At the GGA-PBEsol level, Ta3W2Nb (P4/mmm) shows an elastic stiffness c33 of 328.6 GPa, an elastic stiffness c44 of 59.06 GPa, a polycrystalline Poisson's ratio ν (Hill average) of 0.372, a longitudinal acoustic velocity (polycrystalline average) of 4.407 km/s, a transverse sound velocity v_t of the polycrystalline aggregate of 1.988 km/s and a Debye characteristic temperature from elastic data of 260.3 K.
At the GGA-PBEsol level, Al2PtRh (Pmmm) shows a lowest zone-center optical phonon frequency (negative if imaginary) of 97.01 cm^-1.
According to PBEsol0, Al2InGa4N7 (R3m) has a theoretical VBM–CBM gap of 3.2 eV.
At the WC level, RuIr2Ba (R3m) (lattice parameters set to BaIr2Ni values) shows a mean density of states in a window of roughly ±0.2 eV centred on E_F of 1.224 states/eV per atom and a ⟨v_F⟩ of 2.507 10⁵ m/s.
At the r2SCAN+SOC level, Pd4Hf3Lu (Cm) (remark: doubtful: it includes the strain energy of another functional's geometry) shows an energy of mixing ΔE_mix (reference states: LuPd and HfPd, both in space group Cmcm) of 13.78 meV per atom.
According to PET-OMat-S (machine-learned potential), Cd4Ca4SiGe3 (I4mm) has an atomic volume of 24 Å³ per atom.
Experimentally, unstrained Zr3N4 (cubic Th3P4 type, I-43d) has a band gap of 1.6 eV (direct; spectroscopy combined with theory, soft X-ray spectroscopy). At the DD-RSH-CAM level, Zr3N4 (R-3m) (+1.6% biaxial (0001) strain at constant perpendicular cell length) shows a theoretical lowest direct band-gap energy E_dir of 2.095 eV.
At the HSE level, PdMg3Ca2 (R-3m) (remark: doubtful: it includes the strain energy of another functional's geometry) shows a formation energy per atom of -0.3 eV atom⁻¹.